r²SCAN predicts that Nb2VRu (space group P4/mmm) has an interband part of Im ε(ω) at a photon energy of 0.5 eV of 72, an interband part of Im ε(ω) at a photon energy of 0.75 eV of 69, an interband part of Im ε(ω) at a photon energy of 1 eV of 58, an interband part of Im ε(ω) at a photon energy of 1.25 eV of 44, an interband part of Im ε(ω) at a photon energy of 1.5 eV of 34 and an interband part of Im ε(ω) at a photon energy of 2 eV of 24. r²SCAN+U gives K2FeMo2O8·2H2O (space group P-1) an energy above the convex hull of 0.0 meV/atom and a ρ_calc of 3.21 g/cm3. r²SCAN gives LaIrGe (space group P2_13) an electronic DOS at the Fermi energy of 0.28 per eV per atom. r²SCAN shifted to the HSE06 gap predicts that Tl3NpBr2F6 (space group P-3m1) has a calculated E_onset − E_g of 0.31 eV, a direct absorption edge (α = 10 μm⁻¹) of 4.37 eV, an optical absorption coefficient for vertical transitions at a wavelength of 589 nm of 2.8 per μm and an ideal solar conversion efficiency of a 0.5 micron thick PV cell without phonon-assisted absorption of 18.0 %. r²SCAN+rVV10 predicts that LuBiSe3 (space group R3m) has an energy above the convex hull of 37 meV/atom, a cohesive energy of the solid of 4.28 eV atom⁻¹, a ρ_calc of 7.45 g/cm3 and an E_form (SOC) of -1.179 eV atom⁻¹. r²SCAN predicts that Ba2Pt8P (space group Amm2) has an electron occupation of the 5p subshell per barium atom of 6.0, a normalized first moment of the occupied Ba 5p projected density of states about E_F of -12.65 eV, an electron occupation of the 5d subshell per platinum atom of 9.0, a normalized first moment of the occupied Pt 5d projected density of states about E_F of -3.06 eV, an electron occupation of the 3p subshell per phosphorus atom of 3.5 and a normalized first moment of the occupied P 3p projected density of states about E_F of -5.51 eV. HSE gives SrAl2Si2O8 (space group P-3c1) a calculated minimum vertical gap between the valence and conduction bands of 6.57 eV and a calculated band gap including spin-orbit coupling of 6.57 eV. r²SCAN predicts that Ni5GeSb (space group P4/mmm) has an electron occupation of the 3d subshell per nickel atom of 8.9, a normalized first moment of the occupied Ni 3d projected density of states about E_F of -2.08 eV, an electron occupation of the 4s subshell per germanium atom of 1.4, a normalized first moment of the occupied Ge 4s projected density of states about E_F of -10.09 eV, an electron occupation of the 4p subshell per germanium atom of 3.3 and a normalized first moment of the occupied Ge 4p projected density of states about E_F of -4.33 eV. r²SCAN gives BaPt2Ga2 (space group P4/nmm) an unscreened Drude plasma energy of 4.60 eV, a lowest bare plasma energy over all polarisations of 2.65 eV, an energy of the lowest plasmon mode of 12.00 eV, a negative of the ratio of the real to the imaginary part of the permittivity at 633 nm of 0.68, an absorptance averaged over the solar spectrum in the opaque limit of 36 % and a daylight transmittance of a 10 nm film of 36 %. r²SCAN gives ZnRuTaO6 (space group P4_2nm) an average volume per atom of 11 Å^3/atom. r²SCAN predicts that Au7ZnIn2Sb2 (space group I4/mmm) has a calculated energy gap of 0.0 eV. r²SCAN gives cuprostibite (dicopper antimonide) (remark: metallic, and in good metals electrons carry most of the heat) a κ_e (Wiedemann–Franz, 300 K) of 78 W/(m·K), a B/G of 2.54, a longitudinal sound velocity of 4.28 km/s, a sound velocity v_T (shear mode) of 2.17 km/s, an average elastic wave velocity v_m of 2.43 km/s, a Debye temperature of 287 K and a minimum lattice thermal conductivity of 0.75 W/(m·K). r²SCAN gives Nb6VW5 (space group Immm) a shortest Nb–W distance of 2.77 Å and a shortest Nb–V distance of 2.79 Å. r²SCAN predicts that Pd6InBi (space group P4/mmm) has a Re ε_r at 633 nm wavelength of -6.5 and an imaginary part of the dielectric function at 633 nm of 37. HSE predicts that In2VBr4 (space group Pbam) has a largest unsigned sphere-projected magnetic moment among vanadium sites of 2.58 μ_B. r²SCAN predicts that pentlandite Co8FeS8 has an interband part of Im ε(ω) at a photon energy of 3 eV of 12 and an interband part of Im ε(ω) at a photon energy of 5 eV of 1.9.